First-principles data

With PBE, we obtain for Ag2Na3Cl5 (C2/m) a bulk modulus of 30 GPa.
Calculations on AlGaAs2 (P4/mmm) with PBEsol yield a bulk modulus of 86 GPa.
Calculations on Ga3InSb4 (P-43m) with PET-OMat-S (machine-learned potential) yield a bulk modulus of 42 GPa.
Calculations on Mo2WTa2 (I4mm) with PBEsol yield a bulk modulus of 263 GPa.
With PET-OMat-S (machine-learned potential), we obtain for KCs5Te2H2 (I4/mmm) a bulk modulus of 12 GPa.
With PBE, we obtain for Pb3SnTe4 (Pm-3m) a bulk modulus of 39 GPa.
Calculations on TiHfS4 (P2_12_12) with PBE yield a bulk modulus of 60 GPa.
Calculations on Sc4ZnMgSe8 (F-43m) with PET-OMat-S (machine-learned potential) yield a bulk modulus of 58 GPa.
Calculations on Bi3SbO4Br4 (I4mm) with PBE+D3(BJ) yield a bulk modulus of 40 GPa.
With PET-MAD-S 1.6 (machine-learned potential), we obtain for SnSi3 (Fmm2) a bulk modulus of 68 GPa.
Calculations on Ga6P3As2Sb (P3m1) with SevenNet-0 (machine-learned potential) yield a bulk modulus of 61 GPa.
Calculations on Ag4K3CsO4 (Imm2) with MACE-MPA-0 (machine-learned potential) yield a bulk modulus of 25 GPa.